When Zn incorporated on the B sublattice in c-BN (charge 0, spin 1/2, about C3v symmetry, nucleus: N with 4 B at 1.56 to 1.57 Å, 2.38 Å from the atom with the most spin, mean of 3 alike) is calculated with hybrid DFT (HSE06), the isotropic hyperfine parameter A_iso of ¹⁴N is 5.34 MHz, the axial part b of the ¹⁴N hyperfine interaction (A∥ = a_iso + 2b) is 3.45 MHz, the ¹⁴N nuclear quadrupole coupling constant is 0.38 MHz, the η is 0.15, the atomic spin population (Voronoi partitioning) is 0.053 electrons and the site-projected net spin of s character (PAW sphere) is 0.003 electrons.
We ran r2SCAN on HSE06 geometries on B incorporated on the Ga sublattice complexed with P incorporated on the N sublattice in wurtzite GaN (charge +1, spin 1/2, about Cs symmetry, nucleus: N with 1 B at 1.57 Å and 3 Ga at 2.02 to 2.05 Å, 2.83 Å from the atom with the most spin, mean of 2 alike) (remark: this charge is never the stable one; in a test radical the isotropic part was over 25% off the all-electron value) and found that its isotropic hyperfine parameter A_iso of ¹⁴N is 12.1 MHz and its axial part b of the ¹⁴N hyperfine interaction (A∥ = a_iso + 2b) is 4.72 MHz.
When vanadium (V, which isn't a vacancy) on Si's site in beta-Si3N4 (P63/m) (charge 0, spin 1/2, about Cs symmetry, nucleus: N with 3 Si at 1.73 to 1.74 Å, 4.22 Å from the atom with the most spin, mean of 2 alike) is calculated with r2SCAN on HSE06 geometries (remark: in a test radical the isotropic part was over 25% off the all-electron value), the isotropic hyperfine parameter A_iso of ¹⁴N is 0.94 MHz and the axial part b of the ¹⁴N hyperfine interaction (A∥ = a_iso + 2b) is 0.13 MHz.
We ran r2SCAN on HSE06 geometries on Hf incorporated on the Al sublattice complexed with Zr incorporated on the Al sublattice in w-AlN (charge +1, spin 1/2, about C1 symmetry, nucleus: N with 3 Al at 1.87 to 1.89 Å and 1 Zr at 2.10 Å, 2.1 Å from the atom with the most spin) (remark: in a test radical the isotropic part was over 25% off the all-electron value) and found that its isotropic hyperfine parameter A_iso of ¹⁴N is 10.3 MHz and its axial part b of the ¹⁴N hyperfine interaction (A∥ = a_iso + 2b) is 2.04 MHz.